Simulation summary

Formula	Symmetry	Case	Functional	Result	experimental value
ordered InP₀.₄As₀.₆	Imm2	-	DFT (PBE)	a 4.311 Å; b-axis lattice constant 21.56 Å; lattice parameter c 6.088 Å	-
HfTa₄C₅	R3̄m	nitrogen-on-carbon substitution (N_C) (site 1 of 3), 5% N	DFT (r2SCAN)	a 3.179 Å; lattice parameter c 38.86 Å; average bond length at the dopant site (6 nearest neighbors) 2.303 Å; lattice volume change on a per-atom basis -0.138 %	-
Y₂Sc₂AlN₅	Cm	-	DFT (PBE)	a 10.76 Å; b-axis lattice constant 3.237 Å; lattice parameter c 8.046 Å; ∠(a, c) of the conventional cell 117.4 degrees	-
S phase (MgCuAl₂)	-	cadmium-on-aluminum substitution (Cd_Al), 1 in 16	DFT (PBEsol)	a 3.967 Å; b-axis lattice constant 9.255 Å; lattice parameter c 7.124 Å; average bond length at the dopant site (12 nearest neighbors) 2.888 Å; lattice volume change on a per-atom basis 0.946 %	-
In₅GaAs₆	Cm	-	DFT (PBE)	a 7.489 Å; b-axis lattice constant 12.97 Å; lattice parameter c 7.488 Å; ρ_calc 5.292 g/cm3; mean nearest-neighbor separation 2.600 Å; ∠(a, c) of the conventional cell 109.5 degrees	-
NbN	I41md	-	DFT (r2SCAN)	a 2.904 Å; lattice parameter c 10.31 Å	-
ordered Sc₀.₆In₀.₄N	C2/m	lead-on-scandium substitution (Pb_Sc) (site 1 of 2), 1 in 9	DFT (PBEsol)	a 10.67 Å; b-axis lattice constant 3.261 Å; lattice parameter c 7.954 Å; average bond length at the dopant site (6 nearest neighbors) 2.402 Å; lattice volume change on a per-atom basis 2.818 %	-
TiTaSi4	F222	-	DFT (PBEsol)	a 4.777 Å; b-axis lattice constant 8.249 Å; lattice parameter c 8.567 Å; ρ_calc 6.713 g/cm3; mean nearest-neighbor separation 2.531 Å; shortest nearest-neighbor distance 2.514 Å	-
ordered NbAs₀.₂₅P₀.₇₅	C2	silicon-on-phosphorus substitution (Si_P) (site 1 of 2), 8.33% Si	DFT (r2SCAN)	a 4.774 Å; b-axis lattice constant 11.51 Å; lattice parameter c 4.774 Å; average bond length at the dopant site (6 nearest neighbors) 2.604 Å; lattice volume change on a per-atom basis 0.371 %	-
HgZn₅SeTe₅	P3m1	-	DFT (PBEsol)	a 4.277 Å; lattice parameter c 21.20 Å	-
ordered TiSi₀.₈₇₅Ge₀.₁₂₅	P2/m	-	DFT (PBEsol)	a 7.574 Å; b-axis lattice constant 3.602 Å; lattice parameter c 8.394 Å	-
kesterite-type Cu₂ZnSnS₄	-	under -0.8% of biaxial strain in the (001) plane	DFT (PBEsol)	a 5.339 Å; lattice parameter c 10.88 Å	unstrained Cu2ZnSnS4 (kesterite, I-4): a = 5.427, c = 10.84 Å
La₄InSnGe₄	P4/m	-	DFT (PBE)	a 7.740 Å; lattice parameter c 4.459 Å	-
ZrTa₂C₃	P3̄m1	boron-on-carbon substitution (B_C) (next to 6 Ta), 16.7% B	DFT (PBE)	a 3.227 Å; lattice parameter c 7.923 Å; average bond length at the dopant site (6 nearest neighbors) 2.286 Å; lattice volume change on a per-atom basis 1.394 %	-
α-Ta₂C	-	oxygen-on-carbon substitution (O_C), 1 in 9	DFT (r2SCAN)	a 3.112 Å; lattice parameter c 4.936 Å; average bond length at the dopant site (6 nearest neighbors) 2.242 Å; lattice volume change on a per-atom basis -0.288 %	-
stannite CuZn₂InSe₄	-	-	DFT (PBEsol)	a 5.701 Å; lattice parameter c 11.43 Å	-